| Crystal | Case | Theory | Remark | Result |
|---|---|---|---|---|
| aqueous-phase ClO⁻ oxidation of the Si-H bond, with Si(OSiH3)2(SiH3)-H as a cluster model of the native oxide of silicon | stepwise oxidation mechanism, 3 additional explicit waters, etchant concentration 1 mol/L | r2SCAN-D4/SMD//B3LYP-D4 | this method missed its lab check; only the oxidant's O transfer was searched, and its Cl transfer may be much faster | effective activation Gibbs energy at 25 °C (maximum rise above the lowest preceding minimum, reactants included) 33.8 kJ/mol; log10 of the pseudo-first-order Eyring rate constant per bond in s⁻¹ at 25 °C and 1 mol/L etchant 6.9 |
| combined attack of H3PO4 and H3O⁺ on a Si(OSiH3)2(OH)-OH cluster representing SiO2 with Si–O bond rupture in aqueous medium | 3 more waters included explicitly, 1 mol dm⁻³ etchant with its components already associated, proceeds associatively | ωB97M-V/SMD//B3LYP-D4 | this method missed its lab check | effective activation Gibbs energy at 25 °C (maximum rise above the lowest preceding minimum, reactants included) 68.7 kJ/mol; base-10 logarithm of the per-bond Eyring rate in s⁻¹ at 25 °C and a pre-associated etchant concentration of 1 mol L⁻¹ 0.8 |
| SiH(SiH3)2-Br + H2O (aqueous Si-Br cleavage assisted by HF, cluster model of halogen-etched Si) | 3 additional explicit water molecules, 1 M etchant, associative mechanism | r2SCAN-D4/SMD//B3LYP-D4 | this method missed its lab check; counts from a minimum that may not be reached; rough, as its top isn't a saddle | Gibbs free energy of activation ΔG‡ at 25 °C for the greatest climb from the reactants or any previously reached minimum (whether or not on the path) 33.8 kJ/mol; log10 of the pseudo-first-order Eyring rate constant per bond in s⁻¹ at 25 °C and 1 mol/L etchant 6.9 |
| the aqueous cleavage of the Si-O bond of Si(OSiH3)(OH)2-OH (a cluster model of SiO2) by H2PO4⁻ | 3 further explicit waters, etchant at 1 mol/L, associative path | PBE0-D3(BJ)/SMD//B3LYP-D4 | this method missed its lab check | effective activation Gibbs energy at 25 °C (maximum rise above the lowest preceding minimum, reactants included) 49.7 kJ/mol; log10 of the pseudo-first-order Eyring rate constant per bond in s⁻¹ at 25 °C and 1 mol/L etchant 4.1 |
| wet-etch step cleaving the Ge-H bond of Ge(SiH3)3-H (SiGe cluster model) with OH⁻ and N(CH3)4⁺ in water | 3 extra explicit H2O, [preassociated etchant] = 1 M, associative alternative to the lowest-energy path found | LC-ωPBE-D3(BJ)/SMD//B3LYP-D4 | this method missed its lab check; rough, as a constrained structure stands in for a saddle; ωB97M-V's barriers for Ge and SiGe are far above those from measured etch rates | effective activation Gibbs energy at 25 °C (maximum rise above the lowest preceding minimum, reactants included) 129.3 kJ/mol |
| the aqueous cleavage of the Ge-Si bond of GeH2(OH)-SiH3 (a cluster model of SiGe) by F⁻ with NH4⁺ | 3 further explicit waters, etchant at 1 mol/L, its parts already together, an alternative to the lowest path found, direct path with no adduct | ωB97M-V/SMD//B3LYP-D4 | this method missed its lab check; rough, as a constrained structure stands in for a saddle; ωB97M-V's barriers for Ge and SiGe are far above those from measured etch rates | effective activation Gibbs energy at 25 °C (maximum rise above the lowest preceding minimum, reactants included) 138.1 kJ/mol |
| aqueous Si-C bond scission in Si(OH)2F-CH3 (low-k OSG cluster model) by 2 HF | 3 more waters included explicitly, 1 mol dm⁻³ etchant with its components already associated, proceeds associatively | r2SCAN-D4/SMD//B3LYP-D4 | this method missed its lab check; B3LYP-D4 and ωB97M-V disagree, so the saddle may be misplaced | effective activation Gibbs energy at 25 °C (maximum rise above the lowest preceding minimum, reactants included) 125.9 kJ/mol; base-10 logarithm of the per-bond Eyring rate in s⁻¹ at 25 °C and a pre-associated etchant concentration of 1 mol L⁻¹ -9.3 |
| Ge-O bond breaking by OH⁻(aq) in GeO2 modeled as a Ge(OGeH3)2(OH)-OGeH3 cluster | 3 additional explicit water molecules, 1 M etchant, associative mechanism | PBE0-D3(BJ)/SMD//B3LYP-D4 | this method missed its lab check | effective activation Gibbs energy at 25 °C (maximum rise above the lowest preceding minimum, reactants included) 45.6 kJ/mol; log10 of the pseudo-first-order Eyring rate constant per bond in s⁻¹ at 25 °C and 1 mol/L etchant 4.8 |
| Ge-Si oxidation reaction of Ge(SiH3)(OH)F-SiH3 (a molecular model of SiGe) with aqueous peroxyacetic acid | 3 additional explicit water molecules, 1 M etchant, stepwise oxidation, alternative to the lowest pathway found | PBE0-D3(BJ)/SMD//B3LYP-D4 | this method missed its lab check; ωB97M-V's barriers for Ge and SiGe are far above those from measured etch rates | effective activation Gibbs energy at 25 °C (maximum rise above the lowest preceding minimum, reactants included) 74.7 kJ/mol |
| the aqueous cleavage of the Si-C bond of Si(OH)3-C2H5 (a cluster model of a low-k film, as made or after a plasma) by HF2⁻ | 3 further explicit waters, etchant at 1 mol/L, an alternative to the lowest path found, dissociative path | LC-ωPBE-D3(BJ)/SMD//B3LYP-D4 | this method missed its lab check; rough, as a constrained structure stands in for a saddle | effective activation Gibbs energy at 25 °C (maximum rise above the lowest preceding minimum, reactants included) 185.2 kJ/mol |
| Si–C bond cleavage by aqueous F⁻ in the low-k organosilicate cluster model Si(OH)3-CH3 | with 1 more explicit water and 1 M etchant, adduct-forming associative path | LC-ωPBE-D3(BJ)/SMD//B3LYP-D4 | this method missed its lab check; B3LYP-D4 and ωB97M-V disagree, so the saddle may be misplaced; with so few waters the barrier may be far off | effective activation Gibbs energy at 25 °C (maximum rise above the lowest preceding minimum, reactants included) 149.8 kJ/mol; log10 of the pseudo-first-order Eyring rate constant per bond in s⁻¹ at 25 °C and 1 mol/L etchant -13.5 |
| Si–H oxidation in SiH(SiH3)2–H (Si cluster model) by H2O2(aq) | explicit solvation by 4 further H2O, 1 mol/L etchant, a pathway other than the lowest identified, oxidation proceeding in one step | ωB97M-V/C-PCM//B3LYP-D4 | this method missed its lab check; probably too high, as this functional overestimates saddles with a long O-O bond | effective activation Gibbs energy at 25 °C (maximum rise above the lowest preceding minimum, reactants included) 178.1 kJ/mol |